First-principles data

At the revPBE level, Li₄YTaO₆ (C2) (+2.4% uniaxial strain parallel to [100]) shows an orientationally averaged effective hole mass (harmonic average) of 1.703 m_0. According to GGA-PBE, InAlO₃ (R32) (remark: doubtful) has an orientationally averaged effective hole mass (harmonic average) of 1.855 m_0. According to GGA-PBE, cubic strontium titanium oxide (remark: doubtful) has an orientationally averaged effective hole mass (harmonic average) of 1.172 m_0. At the GGA-PBE level, NaGaSe₂ (I4̄2d) shows an orientationally averaged effective hole mass (harmonic average) of 0.471 m_0. At the DFT-LDA level, Se₃Cl₂ (P2₁/c) (+1.2% uniaxial strain parallel to [100]) (remark: doubtful) shows an orientationally averaged effective hole mass (harmonic average) of 1.739 m_0. According to GGA-PBEsol, InGaAlAs₃ (Cm) (+1% uniaxial strain parallel to [001]) has an orientationally averaged effective hole mass (harmonic average) of 0.087 m_0, a strain energy of 0.480 meV/atom and a uniaxial stress σ (positive in tension) of 0.659 GPa. At the optB86b-vdW level, GaBNP (P6̄m2) shows an orientationally averaged effective hole mass (harmonic average) of 0.252 m_0. At the r2SCAN meta-GGA level, Cs₄CdPb₃Br₁₂ (Im3̄m) (biaxially strained by +1.2% in the (001) plane) (remark: doubtful) shows an orientationally averaged effective hole mass (harmonic average) of 0.337 m_0. According to rev-vdW-DF2, GeYSb₃Te₇ (P3m1) has an orientationally averaged effective hole mass (harmonic average) of 0.147 m_0. According to r2SCAN meta-GGA, thallium pyrovanadate (Tl₄V₂O₇) (P3̄m1) (+1% uniaxial strain parallel to [11̄00]) has an orientationally averaged effective hole mass (harmonic average) of 0.721 m_0. At the GGA-PBE level, Ba2SrHf3O9 (P-3m1) (remark: doubtful) shows an orientationally averaged effective hole mass (harmonic average) of 1.226 m_0. At the r2SCAN+D3(BJ) level, ScB₇N₈ (Cm) (remark: doubtful) shows an orientationally averaged effective hole mass (harmonic average) of 1.516 m_0. At the mBJ level, Sn₂ZrTiO₆ (Pmm2) shows an orientationally averaged effective hole mass (harmonic average) of 0.652 m_0. At the GGA-PBEsol level, Cs2LiBiBr6 (P4/mmm) shows an orientationally averaged effective hole mass (harmonic average) of 1.541 m_0. At the GGA-PBE level, InGaSc2N4 (R3m) (+1.5% biaxial strain in the (0001) plane) shows an orientationally averaged effective hole mass (harmonic average) of 0.528 m_0, a strain energy of 5.148 meV/atom and a half-trace of the in-plane stress tensor (compression negative) of 3.905 GPa. According to GGA-PBE, Sc2AlGaO6 (Cm) (+1.2% biaxial strain in the (010) plane) (remark: doubtful) has an orientationally averaged effective hole mass (harmonic average) of 2.513 m_0.